Calculated properties

| Compound | Space group | System | Theory | Result |
|---|---|---|---|---|
| AgIn5 | P4/mmm, tetragonal | - | r2SCAN | calculated electronic band gap 0.0 eV |
| CsInSi7Te12 | P1, triclinic | temperature: 300 | Boltzmann equation in the hybrid HSE06 | direction-averaged lattice thermal conductivity κ_lat at 300 K from the HSE06 phonon BTE 0.17 W m⁻¹ K⁻¹; HSE06-BTE phonon thermal conductivity at 300 K, minimised over all directions 0.16 W m⁻¹ K⁻¹; κ_L,max/κ_L,min at 300 K (HSE06, BTE) 1.15; average fractional linewidth Γ/ω at T = 300 K from the HSE06 phonon BTE 5.09 %; proportion of lattice thermal conductivity due to interband phonon tunnelling at 300 K (Boltzmann transport, HSE06) 48.26 % |
| SrCa2PbSe4 | P4/mmm | - | r2SCAN | calculated electronic band gap 1.5 eV |
| LaNdAl2O6 | R32, rhombohedral | temperature: 300 | HSE06 | largest eigenvalue of the κ_l tensor at 300 K (HSE06 + BTE) 8.32 W m⁻¹ K⁻¹; directionally averaged lattice thermal conductivity κ_L of the isotopically pure crystal at 300 K from the HSE06 phonon BTE 6.58 W m⁻¹ K⁻¹; four-phonon scattering fraction for heat-carrying phonons at 300 K (BTE, HSE06) 12.0 %; HSE06 BTE mean free path Λ_50 at 50% thermal conductivity accumulation at 300 K 3.2 nm; HSE06 lattice thermal conductivity in the a direction at 300 K from the phonon BTE 5.69 W m⁻¹ K⁻¹; HSE06 phonon thermal conductivity in the b direction at 300 K from Boltzmann transport theory 5.69 W m⁻¹ K⁻¹ |
| chalcopyrite ZnSnAs2 | - | (102) surface plane | r2SCAN | surface energy 0.7 J m⁻² |
| TaGeAs | C2/m | - | r2SCAN | G-modulus 82 GPa; Young's modulus E 202 GPa |
| Hg2Ta3Se6 | P3m1, trigonal | - | Meep, on r²SCAN+rVV10 | dense-line contrast of the mask 95.3 %; mask ΔBF between two pitches 6.1 nm |
| TiB4 | Immm, orthorhombic | - | PBEsol | formation energy per atom -0.3 eV atom⁻¹ |
| TlMnBr3 | Cmcm, orthorhombic | - | r²SCAN+U+rVV10 | volume 28 Å³/atom |
| Ni4SiO7 | P63, hexagonal | - | r²SCAN+U | compression modulus 164 GPa |
| CuTiO3 | Cc, monoclinic | - | r²SCAN+U with the gap of HSE06, with independent particles | film extinction coefficient at 193 nm 1.13; n_film(193 nm) 2.26 |
| BaBeSi | P4/nmm, tetragonal | - | rev-vdW-DF2 | formation energy per atom -0.2 eV atom⁻¹ |